Calculated properties

SevenNet-0+D3(BJ) (machine-learned potential) run on hafnium palladium sulfide Hf2PdS6 (space group P-1, No. 2) (remark: doubtful: it relaxed to a cell whose proportions differ from the given one's by over 8%) finished: shear modulus (VRH average) = 27.02 GPa, Young's modulus (Voigt–Reuss–Hill average) = 69.53 GPa, Voigt-Reuss-Hill Poisson ratio ν_VRH = 0.286
GGA-PBEsol run on Cd2Mg2SeTe3 (space group P3m1, No. 156) finished: shear modulus (VRH average) = 12.77 GPa, Young's modulus (Voigt–Reuss–Hill average) = 34.66 GPa, elastic constant C11 = 59.77 GPa, elastic constant C12 = 34.26 GPa, elastic constant C13 = 27.92 GPa
PET-OMAD-S (machine-learned potential) run on InGa3Sb2As2 (space group R3m, No. 160), external pressure of 8 GPa finished: shear modulus (VRH average) = 26.10 GPa, Young's modulus (Voigt–Reuss–Hill average) = 71.32 GPa, elastic constant C11 = 130.0 GPa, elastic constant C12 = 70.07 GPa, elastic constant C13 = 62.85 GPa, elastic constant C33 = 148.3 GPa
SevenNet-l3i5 (machine-learned potential) run on zirconium niobium cobalt silicide ZrNbCoSi2 (space group I-4m2, No. 119) finished: shear modulus (VRH average) = 48.04 GPa, Young's modulus (Voigt–Reuss–Hill average) = 131.1 GPa, elastic constant C11 = 196.8 GPa, elastic constant C12 = 163.7 GPa, elastic constant C13 = 118.0 GPa, elastic constant C33 = 256.1 GPa
GGA-PBEsol run on SiGe (space group I-4), on the lattice of SiSn finished: shear modulus (VRH average) = 38.95 GPa, Young's modulus (Voigt–Reuss–Hill average) = 75.54 GPa, elastic constant C11 = 72.67 GPa, elastic constant C12 = -1.87 GPa, elastic constant C13 = 0.57 GPa, elastic constant C33 = 69.76 GPa
PET-OMat-S (machine-learned potential) run on intermetallic MgZrCo2 (space group Fm-3m, No. 225) finished: shear modulus (VRH average) = 66.81 GPa, Young's modulus (Voigt–Reuss–Hill average) = 170.8 GPa, elastic constant C11 = 210.9 GPa, elastic constant C12 = 86.98 GPa, elastic constant C44 = 70.26 GPa, Voigt-Reuss-Hill Poisson ratio ν_VRH = 0.278
GGA-PBEsol run on barium silver chromium telluride BaAgCrTe3 (space group P21/m, No. 11), ferromagnetic order finished: shear modulus (VRH average) = 20.75 GPa, Young's modulus (Voigt–Reuss–Hill average) = 53.25 GPa, maximum site-projected spin moment = 3.092 μB, Voigt-Reuss-Hill Poisson ratio ν_VRH = 0.283, v_L (polycrystal) = 3.163 km/s, transverse acoustic velocity v_T in polycrystalline form = 1.740 km/s
PET-OMAD-S (machine-learned potential) run on ZrNbSi2Sb2 (space group P4mm, No. 99) finished: shear modulus (VRH average) = 85.13 GPa, Young's modulus (Voigt–Reuss–Hill average) = 207.1 GPa, elastic constant C11 = 198.4 GPa, elastic constant C12 = 83.65 GPa, elastic constant C13 = 76.03 GPa, elastic constant C33 = 227.1 GPa
GGA-PBEsol run on Tl2SCl4Br2 (space group I4/mmm, No. 139) finished: shear modulus (VRH average) = 9.86 GPa, Young's modulus (Voigt–Reuss–Hill average) = 25.45 GPa, elastic constant C11 = 35.32 GPa, elastic constant C12 = 10.15 GPa, elastic constant C13 = 15.40 GPa
MACE-MPA-0 (machine-learned potential) run on cesium titanium iodide CsTiI3 (space group P63/mmc, No. 194) finished: shear modulus (VRH average) = 6.70 GPa, Young's modulus (Voigt–Reuss–Hill average) = 17.46 GPa, elastic constant C11 = 23.34 GPa, elastic constant C12 = 9.50 GPa, elastic constant C13 = 10.86 GPa, elastic constant C33 = 24.02 GPa
MACE-MPA-0 (machine-learned potential) run on ZrTaSiGe (space group Pmmm, No. 47) finished: shear modulus (VRH average) = 55.86 GPa, Young's modulus (Voigt–Reuss–Hill average) = 148.8 GPa, Voigt-Reuss-Hill Poisson ratio ν_VRH = 0.332, v_L (polycrystal) = 5.009 km/s, transverse acoustic velocity v_T in polycrystalline form = 2.514 km/s, Debye temperature from elastic constants = 323.2 K
PET-OMat-S (machine-learned potential) run on MnCoCl3I (space group P1) (remark: not the ground state) finished: shear modulus (VRH average) = 3.35 GPa, Young's modulus (Voigt–Reuss–Hill average) = 8.25 GPa, Voigt-Reuss-Hill Poisson ratio ν_VRH = 0.231, v_L (polycrystal) = 1.840 km/s, transverse acoustic velocity v_T in polycrystalline form = 1.088 km/s, Debye temperature from elastic constants = 110.8 K
SevenNet-l3i5 (machine-learned potential) run on CrGa12 (space group Im-3) finished: shear modulus (VRH average) = 9.50 GPa, Young's modulus (Voigt–Reuss–Hill average) = 27.00 GPa, elastic constant C11 = 65.55 GPa, elastic constant C12 = 52.82 GPa, elastic constant C44 = 12.42 GPa, Voigt-Reuss-Hill Poisson ratio ν_VRH = 0.421
EAM (force field) run on intermetallic Fe7Co9 (space group I4/mmm, No. 139) finished: shear modulus (VRH average) = 42.33 GPa, Young's modulus (Voigt–Reuss–Hill average) = 115.9 GPa, elastic constant C11 = 159.6 GPa, elastic constant C12 = 143.3 GPa, elastic constant C13 = 138.7 GPa, elastic constant C33 = 169.1 GPa
PET-OMat-S (machine-learned potential) run on Li2Ta2Se3S (space group P3m1, No. 156) finished: shear modulus (VRH average) = 46.10 GPa, Young's modulus (Voigt–Reuss–Hill average) = 114.3 GPa, elastic constant C11 = 157.0 GPa, elastic constant C12 = 54.37 GPa, elastic constant C13 = 34.98 GPa, elastic constant C33 = 110.8 GPa
PET-OMat-S (machine-learned potential) run on intermetallic Ir3Ni2 (space group I4/mmm, No. 139) finished: shear modulus (VRH average) = 141.5 GPa, Young's modulus (Voigt–Reuss–Hill average) = 362.1 GPa, elastic constant C11 = 485.5 GPa, elastic constant C12 = 162.4 GPa, elastic constant C13 = 212.0 GPa, elastic constant C33 = 337.6 GPa